r2SCAN-D4/SMD//B3LYP-D4 with no outer waters gives the electrode reaction [TiCl(OH)4]⁻ + H2O + H⁺ + e⁻ ⇄ [TiCl(OH)3(H2O)2]⁻ (aqueous) (remark: the same calculation in ωB97M-V/SMD missed its lab check; the method's mean absolute error on like measurements is 0.26 V) a standard-state reduction potential referenced to SHE of -1.16 V.
PBE0-D3(BJ)/SMD//B3LYP-D4 with no outer waters predicts that the formation of [TiCl(OH)(H2O)4]⁺ by H⁺-coupled single-electron reduction of [TiOCl(H2O)4]⁺ in water (remark: the same calculation in ωB97M-V/SMD missed its lab check; the method's mean absolute error on like measurements is 0.38 V) has a standard-state reduction potential referenced to SHE of 0.20 V.
PBE0-D3(BJ)/SMD//B3LYP-D4 with 12 explicit outer waters gives the aqueous half-reaction [WO2Cl2(OH)2]²⁻ + e⁻ ⇌ [WO3Cl2]³⁻ + H2O (remark: the method's mean absolute error on like measurements is 0.19 V; a species may have a lower form) a standard-state reduction potential referenced to SHE of -1.57 V.
ωB97M-V/C-PCM//B3LYP-D4 with no outer waters predicts that the reduction [As(C2O4)(OH)4]⁻ + 2 H⁺ + 2 e⁻ → [As(C2O4)(OH)2]⁻ + 2 H2O in aqueous solution (ligand, in any protonation state: oxalate) (remark: the same calculation in ωB97M-V/SMD missed its lab check) has a standard-state reduction potential referenced to SHE of 0.44 V.
r2SCAN-D4/SMD//B3LYP-D4 with 12 explicit outer waters gives the aqueous half-reaction [VOF2(H2O)3] + e⁻ ⇌ [VF2(OH)2(H2O)2]⁻ (remark: the method's mean absolute error on like measurements is 0.30 V) a standard-state reduction potential referenced to SHE of -0.27 V.
LC-ωPBE-D3(BJ)/SMD//B3LYP-D4 with no outer waters gives the aqueous half-reaction [VOF4(H2O)]⁻ + H⁺ + e⁻ → [VF4(OH)(H2O)]⁻ (remark: the same calculation in ωB97M-V/SMD missed its lab check; the method's mean absolute error on like measurements is 0.44 V) a standard-state reduction potential referenced to SHE of 0.72 V.
r2SCAN-D4/SMD//B3LYP-D4 with no outer waters and a literature proton hydration energy gives the aqueous half-reaction [Fe(C10H12N2O8)(H2O)]⁻ + e⁻ ⇌ [Fe(C10H12N2O8)]²⁻ + H2O (ligand, in any protonation state: ethylenediaminetetraacetate) (remark: the same calculation in ωB97M-V/SMD missed its lab check; the method's mean absolute error on like measurements is 0.26 V) a standard-state reduction potential referenced to SHE of -0.54 V.
LC-ωPBE-D3(BJ)/SMD//B3LYP-D4 with no outer waters and a literature proton hydration energy gives the cathodic half-reaction [Cu(C6H5O3)(H2O)4]⁺ + e⁻ → [Cu(C6H5O3)(H2O)] + 3 H2O in aqueous medium (ligand, in any protonation state: maltolate) (remark: the same calculation in ωB97M-V/SMD missed its lab check; the method's mean absolute error on like measurements is 0.44 V) a standard-state reduction potential referenced to SHE of 0.37 V.
PBE0-D3(BJ)/SMD//B3LYP-D4 with no outer waters and a literature proton hydration energy gives [WOCl2(OH)2(H2O)]⁻ + e⁻ ⇌ [WCl2(OH)4]²⁻ (aq) (remark: the same calculation in ωB97M-V/SMD missed its lab check; the method's mean absolute error on like measurements is 0.38 V) a standard-state reduction potential referenced to SHE of -1.36 V.
ωB97M-V/SMD//B3LYP-D4 with no outer waters predicts that the aqueous half-reaction [VOF5]²⁻ + H⁺ + e⁻ ⇌ [VF5(OH)]²⁻ (remark: this method missed its lab check; the method's mean absolute error on like measurements is 0.49 V) has a standard-state reduction potential referenced to SHE of 1.10 V.
LC-ωPBE-D3(BJ)/SMD//B3LYP-D4 with no outer waters and a literature proton hydration energy predicts that [WO2Cl(OH)2(H2O)]⁻ + e⁻ ⇌ [WOCl(OH)4]²⁻ (aq) (remark: the same calculation in ωB97M-V/SMD missed its lab check; the method's mean absolute error on like measurements is 0.44 V) has a standard-state reduction potential referenced to SHE of -1.19 V.
LC-ωPBE-D3(BJ)/SMD//B3LYP-D4 with no outer waters and a literature proton hydration energy predicts that the 1e⁻ reduction of aqueous [TiCl3(H2O)3]⁺ (remark: the same calculation in ωB97M-V/SMD missed its lab check; the method's mean absolute error on like measurements is 0.44 V) has a standard-state reduction potential referenced to SHE of 1.20 V.
r2SCAN-D4/SMD//B3LYP-D4 with no outer waters and a literature proton hydration energy predicts that the aqueous half-reaction [Cu(NH3)4(H2O)]³⁺ + H2O + e⁻ ⇌ [Cu(NH3)4(H2O)2]²⁺ (remark: the same calculation in ωB97M-V/SMD missed its lab check; the method's mean absolute error on like measurements is 0.26 V) has a standard-state reduction potential referenced to SHE of 1.78 V.
PBE0-D3(BJ)/SMD//B3LYP-D4 with no outer waters and a literature proton hydration energy gives the aqueous half-reaction [WOF(OH)3]⁻ + H2O + e⁻ ⇌ [WF(OH)5]²⁻ (remark: the same calculation in ωB97M-V/SMD missed its lab check; the method's mean absolute error on like measurements is 0.38 V) a standard-state reduction potential referenced to SHE of -2.09 V.
r2SCAN-D4/SMD//B3LYP-D4 with no outer waters and a literature proton hydration energy gives the aqueous half-reaction [VOCl2(H2O)3] + e⁻ ⇌ [VCl2(OH)2(H2O)2]⁻ (remark: the same calculation in ωB97M-V/SMD missed its lab check; the method's mean absolute error on like measurements is 0.26 V) a standard-state reduction potential referenced to SHE of -0.38 V.
r2SCAN-D4/SMD//B3LYP-D4 with no outer waters predicts that the aqueous half-reaction [WOCl2(OH)2(H2O)]⁻ + H⁺ + e⁻ ⇌ [WCl2(OH)3(H2O)]⁻ (remark: the same calculation in ωB97M-V/SMD missed its lab check; the method's mean absolute error on like measurements is 0.26 V) has a standard-state reduction potential referenced to SHE of -0.90 V.
LC-ωPBE-D3(BJ)/SMD//B3LYP-D4 with no outer waters and a literature proton hydration energy gives the aqueous half-reaction [WOF5]⁻ + e⁻ ⇌ [WOF5]²⁻ (remark: the same calculation in ωB97M-V/SMD missed its lab check; the method's mean absolute error on like measurements is 0.44 V) a standard-state reduction potential referenced to SHE of -0.32 V.
LC-ωPBE-D3(BJ)/SMD//B3LYP-D4 with no outer waters gives the aqueous half-reaction [AsO3(C6H5O2)]²⁻ + 2 H⁺ + 2 e⁻ ⇌ [AsO(C6H4O2)(OH)]²⁻ + H2O (ligand, in any protonation state: catecholate) (remark: the same calculation in ωB97M-V/SMD missed its lab check; the method's mean absolute error on like measurements is 0.44 V) a standard-state reduction potential referenced to SHE of 0.17 V.
r2SCAN-D4/SMD//B3LYP-D4 with no outer waters predicts that the reduction half-reaction [WF5(OH)] + H⁺ + e⁻ ⇌ [WF5(H2O)] in aqueous solution (remark: the same calculation in ωB97M-V/SMD missed its lab check; the method's mean absolute error on like measurements is 0.26 V) has a standard-state reduction potential referenced to SHE of -0.35 V.
PBE0-D3(BJ)/SMD//B3LYP-D4 with no outer waters and a literature proton hydration energy gives the aqueous half-reaction [GeCl(OH)3] + 2 e⁻ ⇌ [GeOCl(OH)]²⁻ + H2O (remark: the same calculation in ωB97M-V/SMD missed its lab check; the method's mean absolute error on like measurements is 0.38 V) a standard-state reduction potential referenced to SHE of -1.09 V.
r2SCAN-D4/SMD//B3LYP-D4 with 12 explicit outer waters predicts that the reduction half-reaction [VOF2(H2O)3] + H⁺ + e⁻ ⇌ [VF2(OH)(H2O)3] in aqueous solution (remark: the method's mean absolute error on like measurements is 0.30 V) has a standard-state reduction potential referenced to SHE of 0.13 V.